Computed values

formula & symmetry & case & functional & spin polarization P close to the Fermi level [%] & net magnetic moment of the simulation cell (spin only) [μ_B] & highest spin moment of any atom [μ_B] \\
\hline
tetragonal Bi1 Cu2 La3 O8 & P4mm, no. 99 & Cr$_{Cu}$ (site 1 of 2), sublattice concentration 1/4 & r2SCAN+rVV10 & 11.30 & 4.272 & 2.642 \\